Computed values

tetragonal Au4Sn in I-42m | DFT-PBEsol | DOS near EF (about ±0.4 eV) 0.267 states/eV per atom | highest Gamma-point phonon wavenumber of the calculated cell 179.1 cm^-1
monoclinic Pd3Ag2Sn in P2/m | AM05 | DOS near EF (about ±0.4 eV) 0.308 states/eV per atom
monoclinic La3PSe2 in C2/m | DFT-PBEsol | DOS near EF (about ±0.4 eV) 0.472 states/eV per atom
Ca3Sc2O7 in I4/mmm | DFT-HSE06 | DOS near EF (about ±0.4 eV) 0.573 states/eV per atom
monoclinic HfZrTa2Se8 in C2/m | r2SCAN+D3(BJ) | DOS near EF (about ±0.4 eV) 0.351 states/eV per atom | highest Gamma-point phonon wavenumber of the calculated cell 271.0 cm^-1 | energy relative to the composition-weighted average of HfTaSe4 and ZrTaSe4 in their P-3m1 forms 0.181 meV per atom
NbNi2Si2 in Fmmm | rMS-RPBEl | DOS near EF (about ±0.4 eV) 0.558 states/eV per atom
hexagonal HfAgGa in P-6m2 | DFT-r2SCAN | DOS near EF (about ±0.4 eV) 0.504 states/eV per atom | highest Gamma-point phonon wavenumber of the calculated cell 220.0 cm^-1
tetragonal BaMn2Bi2O in P4/mmm | AM05 | DOS near EF (about ±0.4 eV) 0.549 states/eV per atom | maximum local spin moment 3.345 Bohr magnetons
orthorhombic Ba3SrPt4Ni4 in Pmm2 | DFT-PBEsol | DOS near EF (about ±0.4 eV) 0.595 states/eV per atom | Hill shear modulus 38.77 GPa | VRH Young's modulus 103.6 GPa | highest Gamma-point phonon wavenumber of the calculated cell 188.5 cm^-1 | energy relative to the composition-weighted average of SrPtNi and BaPtNi in their Imma forms 6.129 meV per atom | VRH Poisson's ratio 0.336
tetragonal Sc3Ti3Ru2Al4 in I4/mmm, shear strain of +6.75% between the [100] and [001] directions | WC | DOS near EF (about ±0.4 eV) 0.786 states/eV per atom
Ta2Ni in Fmmm | DFT-PBEsol | DOS near EF (about ±0.4 eV) 0.875 states/eV per atom
Ti2NbV2Fe in C2/m | AM05 | DOS near EF (about ±0.4 eV) 1.027 states/eV per atom
monoclinic NbV3Pd8 in C2/m | DFT-PBEsol | DOS near EF (about ±0.4 eV) 0.789 states/eV per atom | Hill shear modulus 89.17 GPa | VRH Young's modulus 235.9 GPa | VRH Poisson's ratio 0.323 | longitudinal acoustic velocity (polycrystalline average) 5.651 km/s | polycrystalline transverse sound velocity 2.889 km/s
Mn3ZnC in Pm-3m | DFT-r2SCAN (remark: doubtful: two programs disagree under PBEsol) | DOS near EF (about ±0.4 eV) 0.398 states/eV per atom
orthorhombic Ti6Mn3TlIn2 in Cmmm | HISS+SOC | DOS near EF (about ±0.4 eV) 0.319 states/eV per atom
rhombohedral Ti2AlN in R3m | TASK | DOS near EF (about ±0.4 eV) 0.401 states/eV per atom